Crystal & Symmetry & System & Theory & Result \\
\hline
KAl₂Br₇ (010) surface & #14 & terminated by 2 Br, with KBr₂ beneath & r2SCAN+rVV10 & outward shift δz of outer Br atoms with respect to mid-slab 0.06 Å \\
Ga(IO3)3 & P63 & (10-10) surface, ending in O over O, I and O & DFT-r2SCAN & outward shift δz of outer O atoms with respect to mid-slab 0.31 Å \\